DFT results

C7H11NO4S [P-1] was studied in r²SCAN+rVV10, where its electrons per atom (filled shells, C 2p) equals 2.9, its band centre from the valence band top (filled shells, C 2p) equals -4.18 eV, its electrons per atom (filled shells, H 1s) equals 0.6, its band centre from the valence band top (filled shells, H 1s) equals -5.68 eV, its electrons per atom (filled shells, O 2p) equals 4.9 and its band centre from the valence band top (filled shells, O 2p) equals -3.08 eV.